DFT results

| Compound | Space group | Case | Functional | Result |
|---|---|---|---|---|
| MoNaK2O3F3 | P42nm | - | r2SCAN meta-GGA | gap to the next-higher conduction band 0.00 eV; hole DOS effective mass 49 m₀; Nv at 300 K 8.7e+21 cm^-3; energy offset between the first and second valence bands 0.00 eV |
| CaMg14Si (calcium magnesium silicide) | Amm2 | - | r2SCAN meta-GGA | mean Bader basin volume V_Bader of Ca 15.3 Å3; mean Bader basin volume V_Bader of Mg 20.5 Å3; mean Bader basin volume V_Bader of Si 45.4 Å3 |
| NiSbTe | Pmn21 | - | r2SCAN meta-GGA | product of resistivity and electron mean free path along the least favourable axis 15.7 ×10⁻¹⁶ Ω m² |
| La2SbTe | P4/mmm | - | r2SCAN+rVV10 | atomic volume 34 Å³ per atom |
| GaW4S8 (gallium tungsten sulfide) | F-43m | - | r2SCAN meta-GGA | theoretical band gap in the semiconducting spin channel 1.44 eV |
| C12H9NO3S2 | P-1 | - | HSE06 hybrid DFT | theoretical VBM–CBM gap 2.8 eV |
| Rb2CdPuS4 (rubidium cadmium plutonium sulfide) | P2/m | - | r2SCAN+rVV10 | theoretical lowest direct bandgap 0.71 eV; theoretical band gap including spin-orbit coupling 0.50 eV |
| K2NdPmTe4 (potassium neodymium promethium telluride) | P2/m | - | r2SCAN+rVV10 shifted to the HSE06 gap | refractive index n for 589 nm light polarised normal to (001) 2.63; b-axis refractive index at 589 nm 2.99; na(589 nm) 2.99 |
| H3OFeAs2F13 | Pnma | - | r2SCAN+U+rVV10 shifted to the HSE06 gap | na(589 nm) 1.45; b-axis refractive index at 589 nm 1.47; real part of the refractive index for E ∥ c at 589 nm 1.47 |
| MgHgS2 (magnesium mercury sulfide) | Cm | - | r2SCAN meta-GGA | hole effective mass along the b axis 0.34 m₀; hole effective mass at 19 degrees from the direction perpendicular to the ab plane 1.8 m₀; valence-band hole effective mass at an angle of 19° to a 5.9 m₀ |
| NaGd2TaO6 (sodium gadolinium tantalum oxide) | P21/c | - | r2SCAN meta-GGA | E_form -3.3 eV atom⁻¹ |
| Be2B24C | C222 | - | r2SCAN meta-GGA | electron band mass 0.75 m₀ |
| Cs2NbOF5 | I4mm | - | r2SCAN meta-GGA | conduction-band density-of-states effective mass 22 m₀; effective density of states for electrons at T = 300 K 2.6e+21 cm^-3; gap to the next-higher conduction band 0.80 eV; hole DOS effective mass 31 m₀; Nv at 300 K 4.4e+21 cm^-3; energy offset between the first and second valence bands 0.03 eV |
| PuYbSi2O7 | C2 | - | r2SCAN meta-GGA | E_form -3.3 eV atom⁻¹ |
| Rb2HgSe2O6 | R-3m | - | r2SCAN + spin-orbit coupling | r2SCAN gap with SOC 2.55 eV |
| Ti-Pd-Pt compound TiPd5Pt6 | Immm | - | r2SCAN meta-GGA | real part of the dielectric constant at a wavelength of 633 nm -18; ε2 at 633 nm 30 |
| BaCa3Ni2 | C2/m | - | r2SCAN+rVV10 | shear modulus of elasticity 11.6 GPa; E-modulus 28.9 GPa; ν 0.25; crystal density 3.29 g/cm3; bulk modulus (K) 18.2 GPa; universal elastic anisotropy index 0.74 |
| CaPtSn4 | P21/m | - | r2SCAN meta-GGA | E_form -0.4 eV atom⁻¹ |
| PdCu14Si (palladium copper silicide) | Amm2 | - | r2SCAN meta-GGA | E_form 0.0 eV atom⁻¹ |
| Y-Pt-Zn compound Y3Pt2Zn | P4/mmm | - | r2SCAN meta-GGA | atomic volume 22 Å³ per atom |
| TaMoB2 (tantalum molybdenum boride) | Amm2 | - | r2SCAN meta-GGA | C44 237 GPa; C55 199 GPa; C66 255 GPa |
| SrCaAgSi3 (strontium calcium silver silicide) | Fmmm | - | r2SCAN meta-GGA | Bader partial charge averaged over Sr sites 1.37 e; Bader partial charge averaged over Ca sites 1.44 e; Bader partial charge averaged over Ag sites -0.77 e; Bader partial charge averaged over Si sites -0.68 e |
| Zr-Rh-Ir-Ga compound ZrRhIrGa | I-4m2 | 193Ir Mössbauer spectrum | r2SCAN meta-GGA | isomer shift at Ir nuclei with respect to a metallic Ir absorber 0.23 mm/s |
| AgScTe2 | P2/m | - | r2SCAN+rVV10 | nearest-neighbour Ag–Te distance 2.73 Å; nearest-neighbour Sc–Te distance 2.89 Å |
| Fr3Sb (francium antimonide) | Fm-3m | - | r2SCAN+rVV10 | E above hull 0.0 meV atom⁻¹; crystal density 6.53 g/cm3; formation enthalpy with spin-orbit coupling -0.500 eV atom⁻¹ |
| CaAu3In3 | Pmmn | - | r2SCAN meta-GGA | nearest-neighbour Au–In distance 2.70 Å; nearest-neighbour Ca–Au distance 3.23 Å |
| Hf-Ti-Rh compound HfTi3Rh2 | P4mm | - | r2SCAN meta-GGA | product of resistivity and electron mean free path along the least favourable axis 21.6 ×10⁻¹⁶ Ω m² |
| C10H5ClO3 | P-1 | - | r2SCAN+rVV10 | mean Bader basin volume V_Bader of C 9.1 Å3; mean Bader basin volume V_Bader of H 5.7 Å3; mean Bader basin volume V_Bader of O 16.5 Å3; mean Bader basin volume V_Bader of Cl 29.7 Å3 |
| Ca-Y-Au-In compound CaY2Au3In3 | Amm2 | - | r2SCAN meta-GGA | N(EF) including spin-orbit coupling 0.45 per eV per atom |
| PbFeO4B | Pnma | - | r2SCAN+U | E(VB) − E(VB−1) in the spin channel of the valence-band maximum 0.00 eV |
| Ca2Mn3O8 (calcium manganese oxide) | C2/m | - | HSE06 hybrid DFT | theoretical lowest direct bandgap 3.45 eV |
| Ba2Ag3GaGe4 | P-4m2 | - | r2SCAN meta-GGA | product of resistivity and electron mean free path along the least favourable axis 43.5 ×10⁻¹⁶ Ω m² |